{"compound": "ordered Sc2Se1.5Te1.5", "space_group": "#166", "system": "(0001) plane strained biaxially by -1.5%", "method": "SevenNet-0+D3(BJ) (machine-learned potential)", "elastic strain energy [meV/atom]": 2.526, "average in-plane stress (tensile positive) [GPa]": -1.084}
{"compound": "Ga7N3As3Sb", "space_group": "Imm2", "system": "+2% uniaxial strain along [100]", "method": "r2SCAN meta-GGA", "remark": "doubtful", "elastic strain energy [meV/atom]": 2.663}